Simulation summary

[PBEsol] Ba2AgLiTe2F2 [P-4m2]: volume = 23.8 Å³/atom
[PBEsol] Hf4CN3 [C2/c]: volume = 11.6 Å³/atom